First-principles data

KGaAsH in P3m1 was studied in r2SCAN + spin-orbit coupling, where its valence-band spin-orbit splitting Δ_SO equals 0.24 eV, its magnitude of the valence-band spin splitting equals 0.00 meV, its SOC-induced conduction-band spin splitting equals 0.00 meV and its linear spin-splitting coefficient of the conduction band equals 0.12 eV Å.
Within DFT (r2SCAN), BaPt2GeSi in P4/nmm is found to have a mean atoms-in-molecules (AIM) charge on Ba of 1.28 e, a mean atoms-in-molecules (AIM) charge on Pt of -1.12 e, a mean atoms-in-molecules (AIM) charge on Ge of 0.25 e and a mean atoms-in-molecules (AIM) charge on Si of 0.71 e.
triclinic C14H14CdN2O5 in P-1 was studied in hybrid DFT (HSE06), where its calculated direct gap E_g^dir equals 4.50 eV and its calculated band-gap energy (incl. SOC) equals 4.48 eV.
Within r2SCAN + spin-orbit coupling, rhombohedral KN2Pa in R-3m is found to have a magnitude of the valence-band spin splitting of 0.00 meV, a VB spin-splitting coefficient α of 0.00 eV Å, a SOC-induced conduction-band spin splitting of 0.00 meV and a linear spin-splitting coefficient of the conduction band of 0.00 eV Å.